Simulation summary

solid Fe(C8H18N)2 (C8H18N has SMILES CC(C)(C)[N-]C(C)(C)C), crystallizing as discrete molecules in P212121, with Z = 4 for the primitive cell
functional: rev-vdW-DF2
remark: the crystal's structure is less sure, from a coarse mesh
mean Fe-N bond length: 1.875 Å
shortest intermolecular C-H contact: 2.77 Å
shortest intermolecular H-H contact: 2.26 Å
shortest intermolecular C-C contact: 3.55 Å